DFT results

KAgHfTe3 in P21/m / r2SCAN+rVV10 / formation energy from the elements: -0.90 eV/atom